Calculations on the Al_Si–V_O center in zircon-type ZrSiO4 (charge 0, spin 1/2, about Cs symmetry, nucleus: Zr with 7 O at 2.07 to 2.25 Å, 3.69 Å from the atom with the most spin) with r2SCAN on HSE06 geometries (remark: the isotropic part is numerically unsure by about 3 MHz; the isotropic part lacks core polarization; in a test radical the isotropic part was over 25% off the all-electron value) yield an isotropic ⁹¹Zr hyperfine coupling a of -35.5 MHz.
With hybrid DFT (HSE06), we obtain for Sc on Zr's site next to Ti on Zr's site in monoclinic ZrO2 (P21/c) (charge 0, spin 1/2, about C1 symmetry, nucleus: Zr with 7 O at 2.06 to 2.26 Å, 2.26 Å from the atom with the most spin) (remark: a lower, rearranged state exists; the isotropic part is numerically unsure by about 3 MHz; the isotropic part lacks core polarization) an isotropic ⁹¹Zr hyperfine coupling a of 9.51 MHz.
With DD-PBE0 on HSE06 geometries, we obtain for La on Zr's site next to interstitial H in HfZrO4 (Pc) (polar orthorhombic phase, Hf and Zr in alternate (001) planes, charge +1, spin 1/2, about C1 symmetry, nucleus: Zr with 7 O at 2.02 to 2.27 Å, 2.12 Å from the atom with the most spin) (remark: a lower, rearranged state exists; the isotropic part is numerically unsure by about 3 MHz; the isotropic part lacks core polarization) an isotropic ⁹¹Zr hyperfine coupling a of 14.8 MHz.